crystal & symmetry & functional & result \\
\hline
RbCaPO4 & P21/m & r²SCAN & electric field gradient Vzz at Rb 3.22 ×10²¹ V/m²; (Vxx − Vyy)/Vzz at the Rb site 0.70; magnitude of CQ(Rb) 10.4 MHz; highest Rb NQR frequency 5.61 MHz; electric field gradient Vzz at Ca 1.82 ×10²¹ V/m²; (Vxx − Vyy)/Vzz at the Ca site 0.13 \\
NaHgAsO4 & Cmcm, #63 & r2SCAN shifted to the HSE06 gap & long-wavelength refractive index 1.87; optical permittivity ε_opt 3.49; refractive index at 589 nm 1.91; optical anisotropy Δn in the long-wavelength limit 0.162; optical anisotropy Δn (589 nm) 0.184; Abbe no. 26 \\